First-principles data

Crystal & Symmetry & Case & Theory & Result \\
\hline
As1 C1 Ti2 & No. 194 & - & AM05 & N(E) within ~0.4 eV of E$_F$ 0.529 states/eV per atom \\
Co5 Ta1 Ti6 & No. 71 & - & DFT-PBEsol & N(E) within ~0.4 eV of E$_F$ 0.960 states/eV per atom; spin polarization ratio near the Fermi energy 8.08 %; maximum spin magnetic moment on a single atom 0.549 μ_B \\
HfTiCrIr & I4/mmm & - & WC & N(E) within ~0.4 eV of E$_F$ 0.803 states/eV per atom; spin polarization ratio near the Fermi energy -29.81 %; maximum spin magnetic moment on a single atom 1.019 μ_B \\
Al2 C2 Ta3 Zr1 & No. 156 & - & DFT (LDA) & N(E) within ~0.4 eV of E$_F$ 0.330 states/eV per atom \\
Ni2 Zn3 Zr1 & No. 191 & point defect Ni$_\text{Zn}^{×}$, 36-atom simulation cell & DFT (r2SCAN) & N(E) within ~0.4 eV of E$_F$ 0.578 states/eV per atom \\
Nb3 Se4 & No. 176 & point defect Pd$_\text{Nb}$, on 1 of 12 sublattice sites & SOGGA & N(E) within ~0.4 eV of E$_F$ 0.406 states/eV per atom \\
NiAs-type AlAs & No. 194 & - & N12 & N(E) within ~0.4 eV of E$_F$ 0.209 states/eV per atom \\
Mg2 Mn1 Rh3 & No. 123 & point defect Mn$_\text{Rh}^{×}$ (8-fold site), 24-atom simulation cell & DFT (r2SCAN) & N(E) within ~0.4 eV of E$_F$ 0.598 states/eV per atom; spin polarization ratio near the Fermi energy -4.02 %; net spin magnetization integrated over the cell 4.679 μ_B; maximum spin magnetic moment on a single atom 4.249 μ_B \\